## cobalt (space group Fm3̄m, #225), tin impurity atom on the (111) facet, unreconstructed, with the B step (close-packed, with a triangular microfacet), on the vicinal (332) surface with terraces 11.3 Å wide, one Sn per 7.3 Å of step, with Sn in place of a top-layer Co atom in the terrace's middle
RPBE on rescaled PBEsol geometries results
Sn magnetic moment: 0.1 μB